- β-Ga2O3 [C2/m], (100) surface, 18.2 Å film: PBE0@PBE ionization potential (IP) 8.77 eV
- AgPt [P4/mmm]: revPBE (remark: doubtful: the cell and its end members may not have kept one structure) mixing energy relative to Ag and Pt in the Fm3̄m structure 52.81 meV/atom